DFT results

Formula	Symmetry	Case	Functional	Remark	Result
TlSe-type In0.5Ga0.5Se (100)	-	8.1 Å thick film	HSE06	-	D(E) averaged from about 0.2 eV below to about 0.2 eV above EF 0.092 states/eV per atom
Hf2Ta3 (001)	C2/m	8.7 Å thick film	PBEsol	-	D(E) averaged from about 0.2 eV below to about 0.2 eV above EF 1.191 states/eV per atom
V2Mo3Cr4 (10-10)	P-3m1	3.6 Å thick film	r2SCAN+rVV10	-	D(E) averaged from about 0.2 eV below to about 0.2 eV above EF 1.075 states/eV per atom
Fe6Ga (0001)	R-3m	11.4 Å thick film	HISS	doubtful: the cells may be in different spin or electronic states, so their differences needn't come from the stated change	D(E) averaged from about 0.2 eV below to about 0.2 eV above EF 0.247 states/eV per atom; spin polarization near the Fermi level -7.08 %; highest spin magnetic moment among all atomic sites 3.381 μB